Calculated properties

| Crystal | Space group | Theory | Electron affinity χ of the lowest-energy surface calculated with HSE06 [eV] |
|---|---|---|---|
| Pb4(CO3)Br6·H2O (001) surface | P21/m, #11 | HSE06, with the vacuum from r²SCAN+rVV10 | 3.43 |
| ordered Hg0.5Cd0.5Se (110) surface | I-42d, #122 | HSE06, as a correction to r²SCAN+rVV10 | 5.32 |
| Pb4(CO3)Cl6·H2O (001) surface | P21/m, #11 | HSE06, with the vacuum from r²SCAN+rVV10 | 3.00 |